{"compound": "tetragonal Sn2NiPd", "space_group": "P4/mmm", "method": "WC", "D(E) averaged from about 0.2 eV below to about 0.2 eV above E_F [states/eV per atom]": 0.519, "⟨v_F⟩ [10⁵ m/s]": 6.265}
{"compound": "orthorhombic ordered InAs0.75Sb0.25", "space_group": "Amm2", "method": "DFT (LDA)", "calculated energy band gap [eV]": 0.00}
{"compound": "trigonal Sc2O2Se", "space_group": "P-3m1", "method": "DFT-PBEsol", "minimum optical phonon frequency ω_min at the Γ point (imaginary modes negative) [cm^-1]": 149.8}
{"compound": "monoclinic LuLaSeS", "space_group": "Cm", "method": "DFT-PBEsol", "average volume per atom [A^3/atom]": 22.8}
{"compound": "trigonal AuAl", "space_group": "P-3m1", "system": "2 + 2 superlattice", "method": "DFT-PBEsol", "D(E) averaged from about 0.4 eV below to about 0.4 eV above E_F [states/eV per atom]": 0.364, "unscreened plasma energy averaged over polarisation directions [eV]": 7.251, "free-carrier plasma energy in the ab plane [eV]": 7.706, "free-carrier plasma energy in the c direction [eV]": 6.242, "direction-averaged ρλ [10⁻¹⁶ Ω m²]": 10.02, "resistivity–mean free path product in the basal plane [10⁻¹⁶ Ω m²]": 8.487}
{"compound": "orthorhombic CsClF2", "space_group": "Pnnm", "method": "PET-MAD-S 1.6 (machine-learned potential)", "bulk elastic modulus [GPa]": 13}
{"compound": "orthorhombic CoTiTa", "space_group": "Ima2", "method": "rVV10", "average volume per atom [A^3/atom]": 15.3}
{"compound": "In7PAs4Sb2", "space_group": "R3m", "method": "PET-MAD-S 1.6 (machine-learned potential)", "C44 [GPa]": 21.34, "ν (Hill average)": 0.303, "hardness (Vickers, empirical estimate) [GPa]": 3.584, "polycrystalline longitudinal elastic wave velocity v_l [km/s]": 3.911, "v_t (polycrystal) [km/s]": 2.079, "Θ_D (elastic) [K]": 223.2}
{"compound": "orthorhombic AlPS4", "space_group": "I222", "method": "PBEsol+D3", "remark": "doubtful: it includes the strain energy of another functional's geometry", "ΔH_f [eV atom⁻¹]": -0.64}
{"compound": "rhombohedral CB4Cl6O", "space_group": "R3m", "system": "at 3 GPa", "method": "rVV10", "remark": "without LO-TO splitting", "top zone-centre optical mode [cm^-1]": 2127}
{"compound": "orthorhombic Ni4CoFeTa2", "space_group": "Cmmm", "method": "DFT-r2SCAN", "average distance between Fe and its 12 nearest neighbours [angstrom]": 2.587}
{"compound": "SrLaI5", "space_group": "C2/c", "method": "DFT-r2SCAN", "direction-averaged optical dielectric constant": 4.713, "orientationally averaged refractive index in the long-wavelength limit": 2.171}
{"compound": "tetragonal Cu3CaSi", "space_group": "I4mm", "method": "DFT-r2SCAN", "ΔH_f [eV atom⁻¹]": -0.22}
{"compound": "hexagonal Cd2Ba", "space_group": "P6/mmm", "method": "DFT (LDA)", "average volume per atom [A^3/atom]": 28.6}
{"compound": "tetragonal SnC5Si2", "space_group": "I-4", "method": "PET-OMAD-S (machine-learned potential)", "C44 [GPa]": 210.9, "ν (Hill average)": 0.203, "hardness (Vickers, empirical estimate) [GPa]": 24.73, "polycrystalline longitudinal elastic wave velocity v_l [km/s]": 9.586, "v_t (polycrystal) [km/s]": 5.850, "Θ_D (elastic) [K]": 887.2}
{"compound": "NaAgCdSiTe4", "space_group": "I-4", "method": "PET-OMat-S (machine-learned potential)", "remark": "without LO-TO splitting", "top zone-centre optical mode [cm^-1]": 333}
{"compound": "monoclinic MgCa2Se3", "space_group": "Cc", "method": "DFT-HSE06", "remark": "doubtful: it includes the strain energy of another functional's geometry", "mixing energy relative to MgSe and CaSe in the F-43m structure [meV/atom]": 15.24}
{"compound": "EuCo2P2", "space_group": "I4/mmm", "method": "DFT-PBEsol", "minimum optical phonon frequency ω_min at the Γ point (imaginary modes negative) [cm^-1]": 145.3}
{"compound": "orthorhombic NiCuRu2", "space_group": "Pmm2", "system": "on the lattice of Ru2PtNi", "method": "DFT-PBEsol", "room-temperature resistivity [micro-ohm cm]": 15.9}
{"compound": "cubic CoMoVTi", "space_group": "F-43m", "method": "DFT-PBEsol", "remark": "without LO-TO splitting", "top zone-centre optical mode [cm^-1]": 270}
{"compound": "rock-salt BaO", "system": "+1.5% shear strain between [001] and [110]", "method": "rigid-ion Morse (force field)", "E(ε) − E(0) [meV/atom]": 0.250, "tangential stress [GPa]": 0.257}
{"compound": "orthorhombic AlHf2Si2", "space_group": "Immm", "system": "+1.6% biaxial strain in the (010) plane", "method": "DFT-PBEsol", "remark": "without LO-TO splitting", "top zone-centre optical mode [cm^-1]": 452}
{"compound": "trigonal WVNb", "space_group": "P-3m1", "system": "+5.4% shear strain between [0001] and [1-100]", "method": "DFT-PBEsol", "remark": "without LO-TO splitting", "top zone-centre optical mode [cm^-1]": 276}
{"compound": "orthorhombic ordered MgSe0.6Te0.4", "space_group": "Imm2", "method": "TASK", "hole conductivity effective mass (directional harmonic mean) [m0]": 0.689}
{"compound": "rhombohedral CdZnRbBO3Cl2", "space_group": "R3", "method": "DFT-HSE06", "crystal density [g cm⁻³]": 3.034, "average nearest-neighbor distance [angstrom]": 1.964, "unit-cell parameter a [angstrom]": 5.108, "unit-cell parameter c [angstrom]": 28.56, "average distance between Zn and its 3 nearest neighbours [angstrom]": 1.953, "average distance between Cd and its 3 nearest neighbours [angstrom]": 2.178}
{"compound": "monoclinic ZnAg2SiO4", "space_group": "Pc", "system": "+1% uniaxial strain along [001]", "method": "DFT-r2SCAN", "calculated energy band gap [eV]": 1.05}
{"compound": "tetragonal HgNaSbSe4", "space_group": "I-4", "method": "DFT-HSE06", "C33 [GPa]": 19.19, "C44 [GPa]": 6.12, "ν (Hill average)": 0.360, "polycrystalline longitudinal elastic wave velocity v_l [km/s]": 2.136, "v_t (polycrystal) [km/s]": 0.998, "Θ_D (elastic) [K]": 103.5}
{"compound": "GaAs", "space_group": "Cmc21", "method": "DFT (LDA)", "calculated energy band gap [eV]": 0.23, "experiment": "GaAs (F-43m): band gap = 1.43 eV (bulk)"}
{"compound": "trigonal CsGeSbI6", "space_group": "P312", "system": "at 2 GPa", "method": "MACE-MPA-0 (machine-learned potential)", "average volume per atom [A^3/atom]": 43.1}
{"compound": "Na2Au2SnPbO4", "space_group": "C2", "system": "on the lattice of Ag2Au2SnPbO4", "method": "SevenNet-l3i5 (machine-learned potential)", "minimum optical phonon frequency ω_min at the Γ point (imaginary modes negative) [cm^-1]": -41.58}
{"compound": "tetragonal GaNi2Zn", "space_group": "P4/mmm", "method": "DFT-HSE06", "C13 [GPa]": 148.2, "C33 [GPa]": 185.9, "C44 [GPa]": 104.5, "ν (Hill average)": 0.339, "polycrystalline longitudinal elastic wave velocity v_l [km/s]": 5.212, "v_t (polycrystal) [km/s]": 2.570}
{"compound": "cubic CdCu4Ca", "space_group": "F-43m", "method": "mBEEF", "D(E) averaged from about 0.2 eV below to about 0.2 eV above E_F [states/eV per atom]": 0.527}